DFT results

Calculations on MoCo2B4 (Immm, no. 71) with PBEsol (remark: not checked against measurements) yield a ρλ along the a axis at constant λ of 13.6 ×10⁻¹⁶ Ω m², a ρ₀λ product along b (constant mean free path approximation) of 11.5 ×10⁻¹⁶ Ω m², a ρ₀λ product along c (constant mean free path approximation) of 21.8 ×10⁻¹⁶ Ω m² and a ρλ averaged over directions at constant λ of 14.5 ×10⁻¹⁶ Ω m².
Calculations on La3Cd2As6 (C2/m) (r2SCAN structure, axes b < c < a) with LAK yield a ρλ product (constant mean free path, from the direction-averaged conductivity) of 38.4 ×10⁻¹⁶ Ω m².